Calculated properties

TiGe2SiO8 (space group Pmmn) was studied in rigid-ion Morse (force field), where its bulk modulus B equals 272 GPa.
InGaSe3 (space group R3m) was studied in PBE+D3(BJ), where its bulk modulus B equals 36 GPa.
Within PET-MAD-S 1.6 (machine-learned potential), Ag7Au5In2Sn2 (space group I-42m) is found to have a bulk modulus B of 84 GPa.
CdGaInSe₄ (space group P222) was studied in PBEsol, where its bulk modulus B equals 37 GPa.
As₅Ga₃In₂ (space group C2) was studied in PBEsol, where its bulk modulus B equals 62 GPa.
Within PBEsol, RbZrFeAs2 (space group I-4m2) is found to have a bulk modulus B of 33 GPa.
delafossite silver indium oxide was studied in r²SCAN+rVV10, where its bulk modulus B equals 132 GPa.
Within PET-OMAD-S (machine-learned potential), Ru2GeSi (space group Pmn21) is found to have a bulk modulus B of 214 GPa.
Within MACE-MPA-0 (machine-learned potential), BiO₃Ru (space group R3c) is found to have a bulk modulus B of 123 GPa.
SnPbSi4Ge6 (space group P1) was studied in PET-OMat-S (machine-learned potential), where its bulk modulus B equals 57 GPa.
Within PET-MAD-S 1.6 (machine-learned potential), N₆Sc₅Y (space group Cmmm) is found to have a bulk modulus B of 184 GPa.
CHfNW (space group P31m) was studied in PET-OMAD-S (machine-learned potential), where its bulk modulus B equals 284 GPa.
AsGa₃PSb (space group P3m1) was studied in PBE, where its bulk modulus B equals 57 GPa.
cubic cadmium telluride was studied in PET-MAD-S 1.6+D3(BJ) (machine-learned potential), where its bulk modulus B equals 40 GPa. In experiments on CdTe (F-43m), the bulk modulus is 42.1 GPa.
Within PET-OMat-S (machine-learned potential), rock-salt NaCl (space group Fm-3m) is found to have a bulk modulus B of 24 GPa. When it is measured, the bulk modulus is 24 GPa (NaCl structure, 298 K, adiabatic).
Within r²SCAN+D3(BJ), SSe₅Zr₃ (space group Cm) is found to have a bulk modulus B of 34 GPa.
Within PET-OMAD-S (machine-learned potential), AlGaP₂ (space group R3m) is found to have a bulk modulus B of 81 GPa.
Within PET-OMAD-S (machine-learned potential), AlCdGaTe₄ (space group I-4) is found to have a bulk modulus B of 29 GPa.
Within PET-MAD-S 1.6 (machine-learned potential), C₄SiSn₃ (space group P-43m) is found to have a bulk modulus B of 160 GPa.
GeO₈Si₂Sn (space group P-1) was studied in PBEsol, where its bulk modulus B equals 245 GPa.
Within PBEsol, AlAs₃Ga₅NP₂ (space group Pm) is found to have a bulk modulus B of 82 GPa.
Sb3As5 (space group R3m) was studied in PBE, where its bulk modulus B equals 38 GPa.
Within PBEsol, zirconium mononitride (space group P6₃/mmc) is found to have a bulk modulus B of 265 GPa. Experimentally, ZrN (cubic rocksalt, Fm-3m) has a bulk modulus of 249 GPa.
Within MACE-MPA-0 (machine-learned potential), Ru5Pt3 (space group C2) is found to have a bulk modulus B of 313 GPa.